{"formula": "CuAg3N4C4O4", "sg": "P-1", "xc": "HSE06+D3(BJ)", "onset of strong absorption (10 per μm) [eV]": 3.947, "reflectance at 589 nm [%]": 13.33, "refractive index at 589 nm": 2.150, "extinction coefficient at 589 nm": 0.000, "refractive index at 193 nm": 1.920, "extinction coefficient at 193 nm": 1.646}
{"formula": "Co3Pt5", "sg": "#123", "xc": "AM05", "density of states within about 0.4 eV of the Fermi level [states/eV per atom]": 1.103, "spin polarisation near the Fermi level [%]": -44.24, "largest spin moment on one atom [μB]": 1.935}
{"formula": "GaBP2", "sg": "#26", "case": "neutral native gallium interstitial, 32-atom cell, from the pure elements", "xc": "PBEsol+D3", "remark": "doubtful: it includes the strain energy of another functional's geometry", "defect formation energy [eV]": 3.21}
{"formula": "SrPdTe(110) surface", "sg": "#109", "case": "4.7 Å film", "xc": "HSE06", "calculated smallest direct gap [eV]": 1.130}
{"formula": "V2Pd2C(10-11) surface", "sg": "#166", "case": "7.3 Å film", "xc": "HSE06", "work function [eV]": 4.28}
{"formula": "CeSeH", "sg": "#194", "case": "substitutional tellurium on the selenium site, 1 in 8", "xc": "LDA", "net spin moment of the cell [μB]": 7.85, "largest spin moment on one atom [μB]": 0.900}
{"formula": "CsRbH2BrCl3", "sg": "#5", "xc": "r2SCAN50", "energy of mixing from CsRbH2Cl4 and CsRbH2Br4 in the I422 structure [meV/atom]": -6.357}
{"formula": "MgZnSe2", "sg": "P3m1", "xc": "HSE03", "calculated widest gap near the Fermi level [eV]": 2.580, "calculated gap between filled and empty levels [eV]": 2.580}
{"formula": "HfB", "sg": "#63", "xc": "MACE-MPA-0 (machine-learned potential)", "volume [Å³/atom]": 12.7}
{"formula": "Pt6Ga8Ge", "sg": "R-3", "xc": "PET-OMAD-S (machine-learned potential)", "lowest optical phonon at the zone centre (negative if imaginary) [cm⁻¹]": 62.95}
{"formula": "V4Cr4Mo", "sg": "#8", "xc": "PBEsol", "volume [Å³/atom]": 12.3}
{"formula": "Ca2PdAu3In2", "sg": "P3m1", "case": "Na substituting for Ca (14-fold site), 1 in 8", "xc": "r2SCAN", "density of states within about 0.4 eV of the Fermi level [states/eV per atom]": 0.416}
{"formula": "Zr4Ru(101) surface", "sg": "#87", "case": "12.1 Å film", "xc": "r2SCAN", "density of states within about 0.2 eV of the Fermi level [states/eV per atom]": 1.008}
{"formula": "RuCuZn2", "sg": "#123", "xc": "r2SCAN", "density of states within about 0.4 eV of the Fermi level [states/eV per atom]": 0.368}
{"formula": "ordered In0.4Al0.6P", "sg": "#119", "case": "substitutional sulfur on the phosphorus site (next to 4 In), 1 in 25", "xc": "r2SCAN", "lattice constant a [Å]": 3.982, "lattice constant c [Å]": 28.36, "mean distance from the doped site to its 4 nearest neighbours [Å]": 2.606, "change in volume per atom [%]": -0.076}
{"formula": "BaCaNi2Si2", "sg": "P4mm", "xc": "SG4", "density of states within about 0.4 eV of the Fermi level [states/eV per atom]": 0.723}